Q: What does PET-OMat-S (machine-learned potential) give for L12 Pt3V (-1.5% equibiaxial strain in (111))?
A: The energy relative to the unstrained cell is 9.894 meV/atom and the mean in-plane stress, positive in tension is -7.466 GPa.

Task: estimate the SevenNet-0 (machine-learned potential) result for Zr2LaNaO6 [No. 121] ((001) in-plane biaxial strain of +3%, no out-of-plane cell relaxation).
Answer: energy relative to the unstrained cell 23.17 meV/atom and mean in-plane stress, positive in tension 8.331 GPa

Task: estimate the r2SCAN result for Ti3Cu2TeP6O24 [No. 146] (+1.5% equibiaxial strain in (0001)).
Answer: energy relative to the unstrained cell 3.495 meV/atom and mean in-plane stress, positive in tension 2.978 GPa

Q: What does PET-OMAD-S (machine-learned potential) give for Ti2CaBaO6 [No. 38] ((001) in-plane biaxial strain of +2%, no out-of-plane cell relaxation)?
A: The energy relative to the unstrained cell is 10.85 meV/atom and the mean in-plane stress, positive in tension is 6.830 GPa.

Task: estimate the GFN1-xTB (tight binding) result for MoWS2Se2 [No. 6] (+4.5% strain along [100], no Poisson relaxation).
Answer: energy relative to the unstrained cell 16.96 meV/atom and uniaxial stress, positive in tension 6.334 GPa

Q: What does PBE give for a sheet of SnZrS2Se2 (isotropic in-plane strain of -1.5%)?
A: The energy relative to the unstrained cell is 4.509 meV/atom and the mean in-plane stress, positive in tension is -1.167 N/m.

Task: estimate the PET-MAD-S 1.6 (machine-learned potential) result for Zn2Cd2Se3Te [No. 25] (under +2.4% shear between [001] and [010]).
Answer: energy relative to the unstrained cell 1.309 meV/atom and shear stress 0.637 GPa

Task: estimate the MACE-MPA-0 (machine-learned potential) result for CoNi2TeO6 [R3] (+1.5% shear strain between [11-20] and [0001]).
Answer: energy relative to the unstrained cell 0.432 meV/atom and shear stress 0.840 GPa

Q: What does PET-OMAD-S (machine-learned potential) give for InGa2Al2As5 [Cm] (-2% uniaxial strain along [010])?
A: The energy relative to the unstrained cell is 2.820 meV/atom and the uniaxial stress, positive in tension is -1.867 GPa.

Q: What does PBE give for Al2CS [R3m] (-1.2% biaxial strain in the (0001) plane)?
A: The energy relative to the unstrained cell is 3.872 meV/atom and the mean in-plane stress, positive in tension is -3.357 GPa.

Task: estimate the PET-OMAD-S (machine-learned potential) result for NbMoN2 [P63/mmc] (-1.5% biaxial strain in the (0001) plane).
Answer: energy relative to the unstrained cell 9.391 meV/atom and mean in-plane stress, positive in tension -10.22 GPa

Q: What does PET-MAD-S 1.6 (machine-learned potential) give for Ga4CaO7 [No. 15] (uniaxial strain ε = -3% along [001])?
A: The energy relative to the unstrained cell is 5.819 meV/atom and the uniaxial stress, positive in tension is -4.495 GPa.

Task: estimate the PBEsol result for MgHgS2 [P-4m2] (-3.6% biaxial strain in the (001) plane, other dimensions held).
Answer: energy relative to the unstrained cell 27.49 meV/atom and mean in-plane stress, positive in tension -5.451 GPa

Q: What does PBEsol give for Ga2CuAgSe4 [No. 82] (+1% equibiaxial strain in (001))?
A: The energy relative to the unstrained cell is 0.969 meV/atom and the mean in-plane stress, positive in tension is 0.676 GPa.

Task: estimate the r2SCAN+D3(BJ) result for Sn3TiSe8 [No. 12] (-1% equibiaxial strain in (100)).
Answer: energy relative to the unstrained cell 1.942 meV/atom and mean in-plane stress, positive in tension -1.178 GPa

Q: What does PBE give for ZnGePAs [No. 24] (uniaxial strain ε = -2% along [010])?
A: The energy relative to the unstrained cell is 2.172 meV/atom and the uniaxial stress, positive in tension is -1.529 GPa.

Task: estimate the PET-MAD-S 1.6 (machine-learned potential) result for MoSiC2 [No. 156] (+3% equibiaxial strain in (11-20)).
Answer: energy relative to the unstrained cell 27.89 meV/atom and mean in-plane stress, positive in tension 12.91 GPa

Task: estimate the PBEsol result for K3B2Nb3O12 [No. 157] (+0.8% equibiaxial strain in (0001)).
Answer: energy relative to the unstrained cell 1.614 meV/atom and mean in-plane stress, positive in tension 2.698 GPa

Task: estimate the LDA result for MoSSe [No. 164] (+4.5% strain along [0001], no Poisson relaxation).
Answer: energy relative to the unstrained cell 3.713 meV/atom and uniaxial stress, positive in tension 1.492 GPa

Q: What does PET-OMat-S (machine-learned potential) give for ScLu2YO6 [No. 146] ((11-20) in-plane biaxial strain of +1%, no out-of-plane cell relaxation)?
A: The energy relative to the unstrained cell is 2.525 meV/atom and the mean in-plane stress, positive in tension is 2.777 GPa.

Q: What does EAM (force field) give for B2 ZrCu (+3% equibiaxial strain in (111))?
A: The energy relative to the unstrained cell is 20.86 meV/atom and the mean in-plane stress, positive in tension is 6.236 GPa.

Q: What does rev-vdW-DF2 give for SnTe [No. 63] (uniaxial strain ε = -0.5% along [100])?
A: The energy relative to the unstrained cell is 0.107 meV/atom and the uniaxial stress, positive in tension is -0.219 GPa.

Task: estimate the CHGNet 0.3.0 (machine-learned potential) result for MoLiP2O8 [No. 14] (uniaxial strain ε = -4.5% along [100]).
Answer: energy relative to the unstrained cell 4.414 meV/atom and uniaxial stress, positive in tension -2.066 GPa

Task: estimate the PBEsol result for Ag5AuIn2 [C222] (+1.6% uniaxial strain along [010]) (remark: doubtful).
Answer: energy relative to the unstrained cell 0.625 meV/atom